First-principles data

Task: estimate the PET-MAD-S 1.6+D3(BJ) (machine-learned potential) result for ordered In₀.₅Ga₀.₅S₀.₂₅Se₀.₇₅ (Pm).
Answer: atomic volume 26.0 Å³ per atom